Crystal & Symmetry & Functional & Heat of formation [eV/atom] \\
\hline
SiZrN2 & P4/mmm & PBEsol & -0.7 \\
lanthanum nickel arsenide La₂Ni₇As₄ & Pmn2₁ & PBE & -0.7 \\